Computed values

Crystal; Space group; Functional; Crystallographic density D_x [g/cm3]; Average nearest-neighbor distance [Å]; Lattice parameter a [Å]; c lattice constant [Å]; Average of the 4 shortest interatomic distances from the Ta site [Å]
Sn4TaGe3; #156; PBE; 5.956; 2.650; 4.357; 14.81; 2.707